DFT results

With hybrid DFT (HSE06), we obtain for ZrNI [R-3m] a calculated electronic band gap of 1.50 eV. Calculations on W2CuAl5 [P4/mmm] with DFT (r2SCAN) yield a calculated electronic band gap of 0.00 eV. With HSE06@PBE, we obtain for wurtzite GaN [#186] ((11-20) biaxial strain, ε = -3%) a calculated electronic band gap of 3.19 eV. Experimentally, unstrained GaN (wurtzite, P63mc) has a band gap of 3.3 eV. Calculations on Ti2PdPt [Pmm2] with DFT-PBE yield a calculated electronic band gap of 0.00 eV. Calculations on Ga5AlP6 [Cm] with HSE06@PBE yield a calculated electronic band gap of 2.32 eV. With TPSS, we obtain for Hf2Ni2GeSi3 [Pm] a calculated electronic band gap of 0.00 eV. Calculations on Ge2STe [Pm] (-0.8% biaxial strain in the (001) plane) with DFT (r2SCAN) (remark: doubtful: the gap is so narrow that the bands may be crossed or inverted) yield a calculated electronic band gap of 0.13 eV. Calculations on ordered Cd0.5Zn0.5Te [#156] with HSE06@PBE yield a calculated electronic band gap of 1.46 eV.